Calculated properties

formula, symmetry, method, result
ordered YHf0.5Zr0.5N2, No. 10, r2SCAN meta-GGA, volume 13.0 Å³ per atom
CoPt9Al2, No. 123, r2SCAN meta-GGA, mean Bader basin volume (Co) 9.8 Å³; mean Bader basin volume (Pt) 17.3 Å³; mean Bader basin volume (Al) 5.1 Å³
AgIn3Bi2, Cmcm, r2SCAN+rVV10, theoretical band gap 0.00 eV
V7Ni, No. 139, r2SCAN meta-GGA, energy of formation -0.06 eV per atom
Zr2ZnSi, No. 38, r2SCAN meta-GGA, mean Bader charge (Zr) 1.38 e; mean Bader charge (Zn) -1.18 e; mean Bader charge (Si) -1.57 e
Cs5As2Br2, No. 64, r2SCAN+rVV10, energy of formation -1.22 eV per atom
Ra2InSbO6, No. 225, r2SCAN meta-GGA, mean Bader charge (Ra) 1.62 e; mean Bader charge (In) 2.01 e; mean Bader charge (Sb) 3.02 e; mean Bader charge (O) -1.38 e
Ba2PaVO6, No. 225, r2SCAN meta-GGA, "sizes of spin moments (with spin-orbit coupling, V) 1.47 μB"